{"formula": "orthorhombic strontium zirconate", "sg": "Pnma, #62", "case": "Ge_O (site 1 of 2), 1 of 24 replaced", "xc": "r2SCAN meta-GGA", "cell spin magnetic moment [μB]": 2, "highest spin magnetic moment among all atomic sites [μB]": 0.717}
{"formula": "tetragonal PbSr4O5", "sg": "I4, #79", "case": "Cu_i[0], simulation box of 30 atoms", "xc": "r2SCAN+rVV10", "cell spin magnetic moment [μB]": 1, "highest spin magnetic moment among all atomic sites [μB]": 0.110}
{"formula": "tetragonal MnCr4AgSe8", "sg": "I-4m2, #119", "case": "Cl_Se (next to 3 Cr and 1 Mn), 1 of 16 replaced", "xc": "HSE06 hybrid DFT", "cell spin magnetic moment [μB]": 33, "highest spin magnetic moment among all atomic sites [μB]": 4.475}
{"formula": "wurtz-stannite CdAg2SiS4", "case": "Cr_Cd, 1 of 4 replaced", "xc": "DFT (PBEsol)", "cell spin magnetic moment [μB]": 4, "highest spin magnetic moment among all atomic sites [μB]": 3.255}
{"formula": "rhombohedral NiBa3O4", "sg": "R-3c, #167", "case": "As_O (next to 1 Ni), 1 of 16 replaced", "xc": "r2SCAN+rVV10", "cell spin magnetic moment [μB]": 7, "highest spin magnetic moment among all atomic sites [μB]": 1.406}
{"formula": "hexagonal CuAgK2Te2", "sg": "P-6m2, #187", "case": "Pb_Ag, 1 of 4 replaced", "xc": "LAK", "remark": "doubtful: the moment doesn't fit the electron count, so bands are partly filled on this k-mesh", "cell spin magnetic moment [μB]": 0.778, "highest spin magnetic moment among all atomic sites [μB]": 0.194}
{"formula": "tetragonal Rh12Ir3Fe", "sg": "P4/mmm, #123", "xc": "HSE06 hybrid DFT", "cell spin magnetic moment [μB]": 4.743, "highest spin magnetic moment among all atomic sites [μB]": 3.758}
{"formula": "fergusonite gadolinium tantalate", "sg": "C2/c, #15", "case": "Bi_Ta, 1 of 4 replaced", "xc": "r2SCAN meta-GGA", "cell spin magnetic moment [μB]": 28, "highest spin magnetic moment among all atomic sites [μB]": 6.932}
{"formula": "Na2H4AlO4Cl", "sg": "P4/nmm", "case": "neutral Al vacancy, 48-atom cell", "xc": "DFT-LDA", "cell spin magnetic moment [μB]": 1, "highest spin magnetic moment among all atomic sites [μB]": 0.495}
{"formula": "tetragonal ordered In0.2Al0.8N", "sg": "I-4, #82", "case": "C_N (next to 3 Al and 1 In), 1 of 20 replaced", "xc": "DFT (PBEsol)", "cell spin magnetic moment [μB]": 1, "highest spin magnetic moment among all atomic sites [μB]": 0.368}
{"formula": "orthorhombic tantalum dioxyfluoride", "sg": "Imma, #74", "case": "Ti_Ta, 1 of 8 replaced", "xc": "GAM", "cell spin magnetic moment [μB]": 1, "highest spin magnetic moment among all atomic sites [μB]": 0.180}
{"formula": "orthorhombic Al2GaInN4", "sg": "Amm2, #38", "case": "Va_Ga[0], simulation box of 32 atoms", "xc": "DFT (PBEsol)", "cell spin magnetic moment [μB]": 2.999, "highest spin magnetic moment among all atomic sites [μB]": 0.535}
{"formula": "tetragonal lead diselenide", "sg": "I4/mcm, #140", "case": "Mn_Pb, 1 of 8 replaced", "xc": "r2SCAN+SOC", "cell spin magnetic moment [μB]": 4.99, "highest spin magnetic moment among all atomic sites [μB]": 4.462, "maximum absolute local orbital moment [μB]": 0.003}
{"formula": "Sb2Se2Te", "sg": "R3m", "case": "Re substituting for Sb (next to 6 Se), 25% Re", "xc": "BEEF-vdW", "remark": "doubtful", "cell spin magnetic moment [μB]": 0.157, "highest spin magnetic moment among all atomic sites [μB]": 0.127}
{"formula": "Hf2Sn2S3Se5", "sg": "P3m1", "case": "neutral Hf vacancy (next to 6 Se), 36-atom cell", "xc": "DFT (PBEsol)", "remark": "doubtful: the moment doesn't fit the electron count, so bands are partly filled on this k-mesh", "cell spin magnetic moment [μB]": 1.161, "highest spin magnetic moment among all atomic sites [μB]": 0.205}
{"formula": "monoclinic RhScLi2O4", "sg": "P2/m, #10", "case": "Co_Li (site 2 of 2), 1 of 8 replaced", "xc": "r2SCAN meta-GGA", "cell spin magnetic moment [μB]": 0.005, "highest spin magnetic moment among all atomic sites [μB]": 0.597}
{"formula": "cubic neptunium monotelluride", "sg": "Fm-3m, #225", "case": "Zr_Np, 1 of 16 replaced", "xc": "HSE06 hybrid DFT", "cell spin magnetic moment [μB]": 64.76, "highest spin magnetic moment among all atomic sites [μB]": 3.867}
{"formula": "kesterite-type copper zinc germanium sulfide", "case": "Ti_Zn, 1 of 4 replaced", "xc": "r2SCAN meta-GGA", "cell spin magnetic moment [μB]": 2, "highest spin magnetic moment among all atomic sites [μB]": 1.292}
{"formula": "WAlO4", "sg": "C2/m", "case": "Ge substituting for Al, 1 in 6", "xc": "DFT (PBEsol)", "remark": "doubtful: two programs disagree under PBEsol", "cell spin magnetic moment [μB]": 0.999}
{"formula": "orthorhombic zinc silicon nitride", "case": "Ni_Zn, 1 of 8 replaced", "xc": "DFT (PBEsol)", "cell spin magnetic moment [μB]": 2, "highest spin magnetic moment among all atomic sites [μB]": 1.373}
{"formula": "orthorhombic RuAl2", "sg": "Fddd", "case": "Cl on the Ru site, on 1 of 8 sublattice sites", "xc": "MGGAC", "cell spin magnetic moment [μB]": 0.948, "highest spin magnetic moment among all atomic sites [μB]": 0.152}
{"formula": "reidite (zirconium silicate)", "sg": "I4_1/a, #88", "case": "Ir_Zr, 1 of 8 replaced", "xc": "TM", "cell spin magnetic moment [μB]": 1, "highest spin magnetic moment among all atomic sites [μB]": 0.662}
{"formula": "magnesium metasilicate post-perovskite", "case": "Rh_Mg, 1 of 12 replaced", "xc": "DFT (PBEsol)", "cell spin magnetic moment [μB]": 1, "highest spin magnetic moment among all atomic sites [μB]": 0.649}
{"formula": "8H-ZnS", "sg": "P63mc", "case": "Ir substituting for Zn (site 4 of 4), 1 in 24", "xc": "r2SCAN meta-GGA", "cell spin magnetic moment [μB]": 3, "highest spin magnetic moment among all atomic sites [μB]": 1.544}